First-principles data

| crystal | space group | functional | result |
|---|---|---|---|
| Cu1 In1 S3 Zr1 | P21/m | DFT (r2SCAN) | K0 40 GPa |
| Ni7P4 | P-6m2 | DFT (r2SCAN) | normalized volume derivative of the magnetic moment, (V/M)(dM/dV) 5.48; modulus of hydrostatic compression 194 GPa |